Calculated properties

Si, Au-N pair (Au_Si–N_Si), charge 0, spin 1, about C3v symmetry, nucleus: Si with 4 Si at 2.34 to 2.36 Å, 3.84 Å from the atom with the most spin, mean of 6 alike by r2SCAN on HSE06 geometries (remark: the ground state is unsure; the isotropic part lacks core polarization) -> Fermi-contact hyperfine coupling a for silicon-29 -10.2 MHz, ²⁹Si dipolar hyperfine coupling T (A∥ = a_iso + 2T) -2.07 MHz